Mo(C₆H₆)₂ on bare θ-TaN(0001) with an Ta outermost layer (molecular adsorbate, areal density 1.12 nm⁻²) was studied in r2SCAN+rVV10 (remark: partly dissociated, with a bond stretched by over 18%; the surface is metastable, as it has a lower form), where its largest change in d(Mo–C) from the free to the adsorbed molecule equals 2.413 Å, its largest C-C bond length change, adsorbed minus free molecule equals 0.102 Å and its largest change in d(C–H) from the free to the adsorbed molecule equals 0.065 Å.